Computed values

MACE-MPA-0 (machine-learned potential) gives InPt5Pd2 in #139 a bulk modulus of 192 GPa.
HSE06 gives FeP3O7 in C2221 (remark: not the ground state; doubtful) a calculated Eg of 0.00 eV.
r2SCAN+D3(BJ) gives WSSe in #6 a formation enthalpy of -0.79 eV atom⁻¹.
LDA (VWN) predicts that LaIrSbO6 in #149 has a net magnetization of 0.10 μB per atom.
HSE06 gives Au3Mg in #139 (-1% strain applied along the [001] axis) a calculated Eg of 0.00 eV.
HSE06+D3 predicts that C16H4Br4N4 in P-1 has an atomic volume of 14.2 Å³/atom.
r2SCAN predicts that stannite-type Cu2HgSnSe4 has a lattice constant a of 5.868 Å, a cell parameter along the c axis of 11.48 Å, a mass per unit volume of 6.402 g/cm^3, an average nearest-neighbor distance of 2.474 Å, a shortest bond length from Cu to its first coordination sphere of 2.419 Å and a longest Cu bond length in the first coordination shell of 2.419 Å. In the lab, it shows a = 5.825 Å (tetragonal) and a density of 6.514 g/cm³ (tetragonal, calculated from X-ray lattice parameters).
r2SCAN+rVV10 predicts that ordered Hg0.8Zn0.2Te in #166 has a calculated Eg of 0.00 eV.
PBEsol gives corundum-type diindium trioxide (shear strain of +6.75% between the [1-100] and [11-20] directions) (remark: doubtful) a directionally averaged hole effective mass (harmonic mean) of 1.395 m_e.
PBEsol gives AgLi2LaBi2 in #164 (remark: without LO-TO splitting) a top zone-centre optical mode of 343 cm-1.
PBEsol predicts that Ta4Nb7 in P-1 (-1% biaxial strain in the (001) plane) has a density of electronic states g(E) within roughly 0.4 eV on either side of the Fermi level of 1.383 states/eV per atom, an E_strain of 2.021 meV atom⁻¹ and an average of the two in-plane principal stresses (tension taken as positive) of -1.803 GPa.
vdW-DF2 predicts that VWGe4 in #12 ((100)-plane biaxial strain: -0.8%) has an atomic volume of 16.7 Å³/atom.